{"compound": "wurtzite ZnO", "space_group": "P63mc", "system": "Cu on Zn's site next to interstitial Li, charge +1, spin 1/2, about C1 symmetry, nucleus: Cu with 4 O at 1.87 to 2.29 Å and 1 Li at 2.41 Å, part of the defect and with the most spin", "method": "r2SCAN on HSE06 geometries", "remark": "transition-metal guests' couplings missed their lab check; the orbital term is left out, and may be large", "axial hyperfine parameter b of copper-63 (A∥ = a_iso + 2b) [MHz]": -224}
{"compound": "cubic Y2O3", "space_group": "Ia-3", "system": "Cu-on-Y substitution, charge 0, spin 1, on the Y site with 6 O at a mean 2.28 Å, about S6 symmetry, nucleus: Cu with 6 O at 2.13 Å, part of the defect and with the most spin", "method": "DD-PBE0 on HSE06 geometries", "remark": "transition-metal guests' couplings missed their lab check; the orbital term is left out, and may be large", "axial hyperfine parameter b of copper-63 (A∥ = a_iso + 2b) [MHz]": -23.7}
{"compound": "corundum (Al2O3)", "system": "defect pair of a Mg-on-Al substitution and an interstitial Cu atom, charge +1, spin 1/2, about C1 symmetry, nucleus: Cu with 6 O at 1.94 to 2.09 Å, 1 Mg at 2.20 Å and 1 Al at 2.26 Å, part of the defect and with the most spin", "method": "DD-PBE0 on HSE06 geometries", "remark": "transition-metal guests' couplings missed their lab check; the orbital term is left out, and may be large", "axial hyperfine parameter b of copper-63 (A∥ = a_iso + 2b) [MHz]": -291}
{"compound": "3C-SiC", "space_group": "F-43m", "system": "Cu on Si's site, 3C polytype, charge +1, spin 1, about C3v symmetry, nucleus: Cu with 4 C at 2.00 to 2.03 Å, part of the defect and with the most spin", "method": "HSE", "remark": "transition-metal guests' couplings missed their lab check; the orbital term is left out, and may be large", "axial hyperfine parameter b of copper-63 (A∥ = a_iso + 2b) [MHz]": -55.5}